First-principles data

Cu₅S₂Cl₃ (C2) | r2SCAN | bulk modulus K 60 GPa
HF (Cmc21), (110) surface | r2SCAN+rVV10 | surface energy 0.12 J/m²
CaTl₂Se₂ (R3̄m), temperature: 600, bands: hse06, carriers: electrons, doping: 19 | strained cells' stresses (r2SCAN+rVV10) | longitudinal elastic constant supplied to AMSET 50 GPa
AlFeBi₂O₆ (Pc) | r2SCAN+U | shear elastic modulus 49.7 GPa | modulus of elasticity in tension 130 GPa
WAlO₄ (C2/m) | r2SCAN | αV/3 at 300 K (r2SCAN, full QHA) 4.0 ×10⁻⁶ K⁻¹ | percentage of the positive CTE contribution offset by negative-Grüneisen modes at 300 K (r2SCAN) 2 % | phonon thermal conductivity divided by linear expansion coefficient at 300 K from r2SCAN 8.64 MW/m
PdMg₆O₈ (Fm3̄m), temperature: 300 | HSE06 | HSE06 BTE lattice thermal conductivity κL in the best-conducting direction at 300 K 15.53 W m-1 K-1 | mean lattice contribution to the thermal conductivity at 300 K with all elements monoisotopic (Boltzmann equation, HSE06) 16.02 W m-1 K-1 | 4ph share of the total scattering rate of heat-carrying phonons at 300 K (HSE06 phonon BTE) 4.4 % | phonon mean free path at which the normalized cumulative κL reaches 0.5 (BTE with HSE06, T = 300 K) 49.9 nm | κ_lat (a axis, 300 K, HSE06 BTE) 15.53 W m-1 K-1 | phononic thermal conductivity κph parallel to the crystallographic b axis at 300 K from the BTE at the HSE06 level 15.53 W m-1 K-1
TiMg₆O₈ (Fm3̄m), (311) surface | r2SCAN (remark: may be polar) | surface energy 2.04 J/m²
Co3Sn3Ge3IrTe6 (R-3), (01-12) surface, no spin | r2SCAN (remark: may be polar) | surface energy 0.89 J/m²
GaGe₈As (Imm2), temperature: 300 | r2SCAN | r2SCAN Boltzmann-transport lattice thermal conductivity κl along the best-conducting direction at 300 K 43.36 W m-1 K-1 | isotropic average of the lattice thermal conductivity tensor at 300 K without isotopic disorder (phonon Boltzmann equation, r2SCAN meta-GGA) 43.07 W m-1 K-1 | relative weight of four-phonon processes in the scattering of heat-conducting phonons at 300 K (r2SCAN Boltzmann transport) 7.7 % | phonon mean free path at 50% cumulative lattice thermal conductivity at 300 K (BTE, r2SCAN) 304.7 nm | κ_lat along the a axis at 300 K from the phonon Boltzmann equation in r2SCAN 43.36 W m-1 K-1 | lattice thermal cond. κ_latt ∥ b (T = 300 K, r2SCAN, Boltzmann eq.) 35.30 W m-1 K-1
Sn₃TeS₅ (P31m) | Meep, on r2SCAN+rVV10 with the gap of HSE06 | WGP ER (λ = 193 nm) 26.9 dB | wire-grid transmission for the passed polarisation at 193 nm 32 %
ZrInSe₃ (R3̄) | r2SCAN, without spin-orbit coupling, averaged at 300 K, over all directions | avg. mh* 0.72 m_0
La6(B3O9)(BO3)3 (Pm), temperature: 300 | Boltzmann equation in r2SCAN | directionally averaged lattice contribution to the thermal conductivity at 300 K (DFT, r2SCAN) 1.87 W m-1 K-1 | minimum over directions of the lattice thermal conductivity κl at 300 K from r2SCAN Boltzmann transport 1.67 W m-1 K-1 | κph anisotropy ratio (max/min, 300 K, r2SCAN-BTE) 1.26 | mean relative phonon linewidth at 300 K (BTE, r2SCAN) 3.50 % | wave-like tunneling fraction of the lattice thermal conductivity at 300 K from the Boltzmann transport equation with r2SCAN 21.00 %